Calculated properties

[r2SCAN+rVV10] SiF4 on the bare AlN(10-10) surface, associative (non-dissociative) adsorption at 1.08 nm⁻² (remark: at best metastable, as a reacted form is lower in r2SCAN+rVV10): deformation energy of the substrate = 0.04 eV, adsorbate deformation energy = 0.08 eV, interaction energy between the deformed adsorbate and the deformed surface = -0.88 eV, nonlocal correlation contribution to the adsorption energy (dispersion) = -0.24 eV, change in zero-point energy upon adsorption = 0.02 eV, highest harmonic ν̃ of the adsorbate = 1065 1/cm
[r2SCAN+rVV10] hydroxylated monoclinic HfO2(-111), with 2.3 terminal OH and 2.3 bridging OH per nm², band of the O-H stretch of hydrogen-bonded OH bonded to two Hf (2 modes per cell) at the reacting site before the step O-H* + SiMe3(NMe2) → O-SiMe3* + HNMe2, 1.3 nm² cell (remark: such values missed their lab check in r2SCAN+rVV10; rough for a hydrogen-bonded group): anharmonic wavenumber estimated from a Morse potential = 2811 1/cm
[RPBE//rev-vdW-DF2] cyclo[CH2CH2CH2CHCH]* → cyclo[CH2CH2CHCHCH]* + H* on the Al-terminated (110) surface of Al3Ti (remark: the reactant is unbound in this method, so this means little): activation energy from the adsorbed reactant = 1.33 eV
[HSE06 (partly with r2SCAN force constants) + T-matrix and Boltzmann transport] diamond-cubic germanium, substitutional chromium dopant (CrGe), defect charge -1, spin moment 3 μ_B, phonon-electron scattering not included (remark: the same calculation in r2SCAN missed its lab check on dopants that give free carriers; leaves out scattering by the defect's spin or reorientation; from a small supercell, whose images affect the defect strongly): defect concentration for a 10% reduction in lattice thermal conductivity at room temperature = 6e+17 per cm³, defect concentration for a 50% reduction in lattice thermal conductivity at room temperature = 2.6e+19 per cm³
[PBEsol ΔSCF on r2SCAN+rVV10 geometries] bare Ru(0001), surface Ru atom (bonded to 9 Ru, and to S of the adsorbate; 0.1 Å above the adsorbate-free surface's top heavy atom; one of 2 alike) beside intact adsorbed H2S, coverage 0.99 per nm² (remark: at best metastable, as a reacted form is lower): ruthenium 3d5/2 electron binding energy below the Fermi level after calibration against a single experimental peak = 279.76 eV, Ru 3d5/2 core-level shift with respect to the substrate line = -0.24 eV
[r2SCAN ΔSCF] amorphous Ga2O3 (a-Ga2O3), O atom (of a hydroxyl; neighbours Ga at 1.89 Å (which has 4 O), Ga at 1.95 Å (5 O); H at 0.974 Å; 0.97 Å from the defect) at interstitial H (charge -1; as a hydroxyl; nearest metals Ga at 2.5 Å, Ga at 2.5 Å, Ga at 2.6 Å, Ga at 2.7 Å and Ga at 2.7 Å) (remark: a learned potential made the glass; metals trap two of the electrons, and in HSE06 such forms are almost never as stable as charge +1; includes a lasting rearrangement of the glass; without the cell's charged background, about 0.2 eV higher per unit of positive charge): O 1s core-level binding energy shift relative to the O average in the defect-free film = 1.93 eV
[r2SCAN meta-GGA] Rh (rhodium) in Fm-3m, shear plane (111), shear direction [11-2], constant isotropic confining pressure 8 GPa, all other stresses relaxed, stress and strain zeroed after pressurization: minimum Rh–Rh distance at maximum stress among atoms that are neighbors in the unstrained crystal = 2.62 Å, d_max(Rh–Rh) at peak stress over the neighbour pairs of the undeformed lattice = 2.86 Å
[HSE06 (partly with r2SCAN force constants) + T-matrix and Boltzmann transport] ZnInGaO4 (indium gallium zinc oxide) in R3m, scandium on the gallium site (ScGa), ordered structural model, uncharged defects at 1 × 10²⁶ m⁻³, orientation-averaged (remark: the same calculation in r2SCAN missed its lab check; the real, disordered material conducts heat much less well): lattice thermal conductivity at room temperature with a boundary scattering length of 20 nm = 5.78 W/mK, lattice thermal conductivity at room temperature with a boundary scattering length of 100 nm = 10.5 W/mK, lattice thermal conductivity at room temperature with a boundary scattering length of 1000 nm = 17.8 W/mK
[r2SCAN+rVV10] bare Si(100), with buckled dimers (p(2×2)), reaction GaMe3 → GaMe2* + Me* (dissociative adsorption), slab area 1.18 nm² per cell: change in the cell's outward dipole (with the products adsorbed, from the surface before the step) = 0.36 e Å
[transition-state theory on rev-vdW-DF2//r2SCAN+rVV10] bare Mo(110), reaction MoO2Cl2 → MoOCl2* + O* at a full inhibitor layer of methanesulfonic acid (bound by MeSO3H → CH3SO3* + ½ H2; 5.9 per nm²), 1.54 nm² cell, gas at 10 Pa (remark: not checked against measurements; an inhibitor lifts off the surface, over an unknown barrier; from a constrained structure, not a true saddle; includes a rearrangement of the surface; the inhibitors move aside, over an unknown barrier; the top may be a constrained point on the way into the layer; with estimated vibrations): Arrhenius activation energy of the reaction from the adsorbed state at 400 °C = 1.48 eV, log k (base 10, k in s⁻¹) for the surface reaction from the adsorbed state at 400 °C = 2.5, log10(k_rev/s⁻¹) at 400 °C = 4.3, log10(r_fwd / s⁻¹) per site at 400 °C, reverse reaction neglected = -6.6
[RPBE//r2SCAN+rVV10] a rearranged form of amorphous SiO2 with F, after replacing 0.7 O per nm² by 2 F each, 1.45 nm² cell (remark: one patch of a glass that a learned potential made): change in vacuum level on surface modification, aligned to the potential in the slab interior = -0.01 eV
[r2SCAN+rVV10] a-Al2O3 with 7.2 F/nm², ligand transfer F* + Sn(acac)2 → acac* + SnF(acac), which hands acac to a top Al atom (originally bonded to 2 O and 2 F), 1.11 nm^2 surface supercell (remark: one patch of a glass that a learned potential made; the surface is metastable, as it has a lower form): O-Al separation at the saddle point (bond formed in the reaction) = 1.80 Å, Sn-F separation at the saddle point (bond formed in the reaction) = 2.31 Å, Sn–O distance at the saddle point, shorter of two bonds broken by the reaction = 2.32 Å, Sn-O interatomic distance at the saddle point, longer of two bonds the reaction breaks = 2.66 Å, fluorine-aluminum distance in the transition-state geometry, for the bond that breaks = 1.76 Å, lower bound for the TS imaginary mode (magnitude) = 36 1/cm
[HISS] Si dangling bond (backed by two N and one O) with B in place of the Si near the interface of Si4O5N2 on Si(001), 1.9 Å from interface 1 on the amorphous Si4O5N2 side (remark: one site in one model; shallow levels aren't counted): most stable charge state over the full Si bandgap = 0.00 e
[ωB97M-V/SMD//B3LYP-D4] aqueous cleavage of the Si-O bond of Si(CH2NH2)(OH)2-OSiH3 (a cluster model of a low-k film or a silane's monolayer) by HF with H3O⁺, 3 additional explicit water molecules, 1 M preassociated etchant, associative pathway (remark: this method missed its lab check; the change with temperature is unreliable): Gibbs free energy barrier at 80 °C (largest rise from the reactants or any preceding minimum) = 22.9 kJ/mol, common logarithm of the transition-state theory (TST) rate per bond per second with 1 molar pre-associated etchant at 80 °C = 9.5
[r2SCAN+rVV10] rearranged form of fluorinated rutile TiO2(110), with terminal F and bridging F, after replacing 3.5 O per nm² by 2 F each, 1.15 nm^2 surface supercell (remark: a rebuilt layer, which a real surface needn't reach; sensitive to the slab's thickness): number of broken back bonds per cell = 5
[HISS] V_O defect in the interface region of a-Al2O3 on a-InGaZnO4, at a depth of 3.8 Å in amorphous InGaZnO4 from interface 1, 3-fold coordinated by Ga (remark: one site in one model; shallow levels aren't counted; a nearby site is lower; a lower state of another sort isn't counted; a lower structure may be missing): stable charge state q at E_F = E_V (amorphous InGaZnO4) = 2 e, stable defect charge for the Fermi level at the bottom of the conduction band of amorphous InGaZnO4 = 0.00 e
[r2SCAN meta-GGA] NiAl in Pm-3m, Na migration by the vacancy mechanism, on Ni's site, paired with a vacancy of Ni, rich limits set by the pure elements or spontaneous vacancies, ignoring other compounds (remark: this method missed its lab check; an upper bound; diffusion in real samples may be far faster): Q with thermal equilibrium vacancies (Ni-rich limit) = 3.83 eV, Q with thermal equilibrium vacancies (Al-rich limit) = 2.78 eV
[CCSD(T)//ωB97X-D3(BJ)] dissociative electron attachment to gas-phase SiCl2(OSiH3) yielding Cl⁻ and SiCl(OSiH3) (remark: not checked against measurements): thermochemical threshold at 0 K = -0.81 eV
[RPBE//rev-vdW-DF2] W(110) surface reaction step WCl5(s) + AlH3(s) → AlH3Cl(s) + WCl4(s), with (s) denoting an adsorbed surface species (remark: the barrier may be far too high, as the path may not begin at the reactant's lowest pose; only an estimate, as no saddle converged): energy barrier measured from the isolated adsorbed reactants = 1.61 eV
[HSE06 hybrid DFT] ZrO2:(La,F) in the polar Pca2₁ phase, 12.5% cation-site La and 6.25% anion-site F, zero external stress, random alloy modelled by one Zr28La4O60F4 SQS (remark: not checked against measurements): bulk modulus K (VRH) = 175 GPa, G_H = 87 GPa
[ωB97M-V//ωB97X-D3(BJ)] gaseous ZrH(NHMe)2, name: hydridobis(methylamido)zirconium (remark: not checked against measurements): electron affinity (adiabatic) = 0.20 eV
[r2SCAN+rVV10] one Ni atom on a free-standing pristine PtSe2 monolayer with the octahedral 1T structure (remark: this method missed its lab check; may not be converged): relative energy of the permeation transition state (reference: isolated atom) = -1.47 eV, energy relative to bulk Ni at the transition state for passing through = 3.38 eV
[scalar-relativistic LDA] isolated Cu⁰–Re⁰ atom pair, lowest-energy state found, zero impact parameter, as a function of c.m. collision energy (remark: not checked against measurements; lacks spin-orbit coupling, which matters here): minimum internuclear distance at a collision energy of 1 eV = 1.797 Å, minimum internuclear distance at a collision energy of 3 eV = 1.704 Å, minimum internuclear distance at a collision energy of 10 eV = 1.532 Å, minimum internuclear distance at a collision energy of 30 eV = 1.321 Å, minimum internuclear distance at a collision energy of 100 eV = 1.076 Å
[r2SCAN+rVV10] zinc-doped Hf0.5Zr0.5O2 in the polar Pca2_1 phase, Zn on 6.25% of cation sites with compensating V_O on 3.12% of O sites, zero external stress, random alloy modelled by one Hf15Zr15Zn2O62 SQS (remark: not checked against measurements): cell length a = 5.225 Å, lattice parameter b = 5.044 Å, c-axis length = 5.079 Å